DFT results

oxygen vacancy with an added chlorine atom near the interface of orthorhombic HfO2(100) deposited on amorphous SiO2, orthorhombic HfO2 side, distance to interface 1 = 0.7 Å | HISS (remark: one site in one model; the same calculation in HSE06 missed its lab check) | thermodynamic transition level (+1/-1) with respect to the valence band maximum of orthorhombic HfO2 6.28 eV